VNbSe4 [Cmmm], (100) surface, 17.3 Å film by DFT-PBEsol => mean distance to the nearest neighbour 2.444 Å, distance between the film's outermost nuclei 16.78 Å, shortest distance between two atoms 2.375 Å
Al₃P₂As [Imm2], (010) surface plane, 17.6 Å thick by DFT-PBEsol => mean distance to the nearest neighbour 2.367 Å, distance between the film's outermost nuclei 16.04 Å, shortest distance between two atoms 2.329 Å